{"formula": "PdIr3GeSi", "sg": "Pmma", "xc": "PBE", "ρ [g/cm³]": 14.89, "average distance from each atom to its closest neighbor [Å]": 2.501, "lattice parameter along the a axis [Å]": 5.494, "b lattice parameter [Å]": 3.895, "unit cell dimension c [Å]": 8.167, "mean first-shell distance ⟨R⟩ for the Ir site [Å]": 2.745}
{"formula": "KAgO", "sg": "#139", "case": "+3% shear strain between [110] and [001]", "xc": "r2SCAN", "average electron effective mass [m_0]": 0.62}
{"formula": "rock salt NaI", "lab value": "band gap 5.8 eV", "xc": "PW91", "calculated min. direct gap [eV]": 3.600}
{"formula": "Sn₂HfGeN₄", "sg": "#8", "xc": "r2SCAN", "average electron effective mass [m_0]": 0.49}
{"formula": "Fe₃Co₂Ni₇", "sg": "#115", "case": "+1.2% biaxial strain in the (001) plane", "xc": "PW91", "electronic DOS in a window of about ±0.4 eV centered on the Fermi energy [states/eV per atom]": 0.735, "spin polarization ratio near the Fermi energy [%]": -54.15, "max. atomic spin moment ms [Bohr magnetons]": 2.871}
{"formula": "YNbO4", "sg": "P-4m2", "case": "at 15 GPa", "xc": "PBEsol", "remark": "doubtful", "average electron effective mass [m_0]": 0.56}
{"formula": "Ge₉Si₇", "sg": "#6", "xc": "HSE06", "calculated band gap Eg [eV]": 0.8}
{"formula": "Cr₃Mn₃Bi₂", "sg": "#187", "xc": "MACE-MPA-0 (machine-learned potential)", "softest optical mode frequency at q = 0 (negative if unstable) [cm⁻¹]": 61.69}
{"formula": "t-ZrO₂", "case": "at 2 GPa", "lab value": "ZrO2 (tetragonal, P42/nmc) at ambient pressure: band gap 5.8 eV", "xc": "GW (G0W0@PBE)", "calculated band gap Eg [eV]": 5.5}
{"formula": "HfMoN₂", "sg": "#187", "case": "+2% biaxial strain in the (0001) plane", "xc": "PBE", "lattice parameter along the a axis [Å]": 3.065, "unit cell dimension c [Å]": 5.474, "ρ [g/cm³]": 11.28, "average distance from each atom to its closest neighbor [Å]": 2.221, "minimum distance from Hf to its nearest neighbors [Å]": 2.271, "distance from Hf to its farthest first-shell neighbor [Å]": 2.271}
{"formula": "Fe₃CoNi₈", "sg": "#10", "case": "+1.5% biaxial strain in the (010) plane", "xc": "MACE-MPA-0 (machine-learned potential)", "strain energy Es [meV per atom]": 3.999, "mean in-plane stress (negative in compression) [GPa]": 3.689}
{"formula": "Sc₃InAlN₅", "sg": "#160", "xc": "PET-OMat-S+D3(BJ) (machine-learned potential)", "mean atomic volume [Å³/atom]": 11}
{"formula": "Mg2SSe", "sg": "P-4m2", "case": "-2% biaxial strain in the (001) plane", "xc": "HSE06", "calculated min. direct gap [eV]": 3.825}
{"formula": "ScInS₃", "sg": "#156", "xc": "PBE+D3(BJ)", "mean atomic volume [Å³/atom]": 24}
{"formula": "Cd₂BiAsS₆", "sg": "#162", "case": "P-31m order with 33% unlike pairs", "xc": "LDA", "remark": "doubtful: it includes the strain energy of another functional's geometry", "ΔE relative to the P3̄1m ordered structure (67% unlike pairs) [meV per atom]": 21.21}
{"formula": "PbZnO₂", "sg": "#129", "case": "+3% biaxial strain in the (001) plane, other dimensions held", "xc": "PBE0", "calculated band gap Eg [eV]": 2.4}